rubidium magnesium tin telluride (Rb₂MgSnTe₄) [I4̄2m, no. 121] was studied in r²SCAN+rVV10, where its cell volume per atom equals 36 Å3/atom.
rubidium silver cerium bromide (RbAgCeBr₅) [C2/c, no. 15] was studied in r²SCAN+U, where its cell volume per atom equals 39 Å3/atom.